Formula  Space group  Method  Effective mass of electrons [mₑ]
ordered AlSb0.75As0.25  P-43m  AM05  0.17